First-principles data

Ti3Cu4Ga2 [P-62m] was studied in optB88-vdW, where its energy of formation equals -0.2 eV/atom.
Li4BaN2 [I41/amd] was studied in r²SCAN, where its energy of formation equals -0.5 eV/atom.
GaIn$_{4}$Sb$_{5}$ [R3m] was studied in TM (remark: doubtful: the cell isn't fully relaxed), where its energy of formation equals 0.0 eV/atom.
Within PET-OMat-S (machine-learned potential), WMoTa$_{2}$C$_{3}$ [R3m] is found to have an energy of formation of -0.2 eV/atom.
GaRh$_{7}$ [Fm-3m] was studied in LDA (remark: doubtful: it includes the strain energy of another functional's geometry), where its energy of formation equals -0.2 eV/atom.
Within r²SCAN-L, Pt$_{3}$S$_{2}$ [R32] is found to have an energy of formation of 0.0 eV/atom.
AuRbSeS$_{2}$ [C2/c] was studied in LDA, where its energy of formation equals -0.5 eV/atom.
Au$_{2}$MoTa [Pmmm] was studied in r²SCAN, where its energy of formation equals 0.1 eV/atom.
La2W4PbSiGe2C2 [I4mm] was studied in LAK (remark: doubtful: it includes the strain energy of another functional's geometry), where its energy of formation equals -0.1 eV/atom.
GaAlLu$_{6}$N$_{2}$ [Fm-3m] was studied in PBEsol, where its energy of formation equals -1.0 eV/atom.
IrRh2Al3 [P4/mmm] was studied in PBEsol, where its energy of formation equals -1.0 eV/atom.
Within MACE-MPA-0 (machine-learned potential), Zn$_{2}$Hg$_{2}$PbSe$_{5}$ [I-4m2] is found to have an energy of formation of -0.4 eV/atom.